DFT results

Compound, Space group, System, Theory, Remark, Result
Br₅CaClMgTl₂, "P1, triclinic", -, MACE-MPA-0 (machine-learned potential), -, highest Gamma-point phonon wavenumber of the calculated cell 238.3 cm-1; energy relative to the composition-weighted average of CaMgTl₂Cl₆ and CaMgTl₂Br₆ in their R-3 forms -0.638 meV/atom
InSn₂Ti₆, "P-62m, hexagonal", -, r²SCAN+SOC, -, ΔHf -0.22 eV per atom
Cs4ZnP2, R-3m, +0.8% biaxial strain in the (0001) plane, r2SCAN, -, mean atomic volume 43.7 Å^3/atom
Rh2ZnIn, P4/mmm, -1% biaxial strain in the (110) plane, HSE06, without LO-TO splitting, highest-frequency Γ mode without LO–TO splitting 218 cm-1
InKS, "P2₁/m, monoclinic", biaxially strained by +2% in the (001) plane, r²SCAN+SOC, -, ΔE vs. the undeformed cell 1.779 meV/atom; mean in-plane stress σ∥ (positive = tensile) 0.459 GPa
AsMn₂, "P4/nmm, tetragonal", -, WC, -, net magnetic moment μ 1.97 μB/atom
Al₂Te₄Zn, "Fd-3m, cubic", -, PBEsol, -, ΔHf -0.37 eV per atom
MgSm2Y, P4mm, -, PBEsol, -, net magnetic moment μ 3.29 μB/atom